Calculated properties

Compound & System & Theory & Remark & Maxwellian electron-impact ionization rate coefficient at T_e = 2 eV [m³/s] & Maxwellian electron-impact ionization rate coefficient at T_e = 3 eV [m³/s] & Maxwellian electron-impact ionization rate coefficient at T_e = 5 eV [m³/s] & Maxwellian electron-impact ionization rate coefficient at T_e = 10 eV [m³/s] \\
\hline
gaseous Cu(N2) & name: (dinitrogen)copper & binary-encounter-Bethe (BEB) theory on Hartree-Fock orbitals with an ωB97M-V threshold & not checked against measurements; Hartree-Fock's electronic state may differ from DFT's & 5.6e-16 & 2.8e-15 & 1.2e-14 & 4.8e-14 \\
gaseous Si(tBu)F3 & name: (tert-butyl)trifluorosilane & binary-encounter-Bethe (BEB) theory on Hartree-Fock orbitals with an ωB97M-V threshold & not checked against measurements & 1.1e-16 & 1.3e-15 & 1.1e-14 & 7.6e-14 \\
gaseous NbCl5(AsH3) & name: (arsine)pentachloroniobium & binary-encounter-Bethe (BEB) theory on Hartree-Fock orbitals with an ωB97M-V threshold & not checked against measurements; Hartree-Fock's electronic state may differ from DFT's & 3.5e-16 & 3.6e-15 & 2.8e-14 & 1.6e-13 \\
gaseous WPhF5 & name: pentafluoro(phenyl)tungsten & binary-encounter-Bethe (BEB) theory on Hartree-Fock orbitals with an ωB97M-V threshold & not checked against measurements; Hartree-Fock's electronic state may differ from DFT's & 3e-16 & 2.4e-15 & 1.7e-14 & 1e-13 \\
gaseous SiMe3Br & name: bromotrimethylsilane & binary-encounter-Bethe (BEB) theory on Hartree-Fock orbitals with an ωB97M-V threshold & not checked against measurements & 3.9e-16 & 3.3e-15 & 2.2e-14 & 1.1e-13 \\
gaseous SOF4 & name: thionyl tetrafluoride & binary-encounter-Bethe (BEB) theory on Hartree-Fock orbitals with an ωB97M-V threshold & not checked against measurements & 1.2e-17 & 2e-16 & 2.5e-15 & 2.3e-14 \\
gaseous ZrCl3(OiPr) & name: trichloro(isopropoxo)zirconium & binary-encounter-Bethe (BEB) theory on Hartree-Fock orbitals with an ωB97M-V threshold & not checked against measurements; Hartree-Fock's electronic state may differ from DFT's & 3.1e-16 & 3.2e-15 & 2.5e-14 & 1.4e-13 \\
gaseous BaBr & name: barium monobromide & binary-encounter-Bethe (BEB) theory on Hartree-Fock orbitals with an ωB97M-V threshold & not checked against measurements; too low, as an outer core shell is left out & 6.9e-15 & 2.1e-14 & 6e-14 & 1.5e-13 \\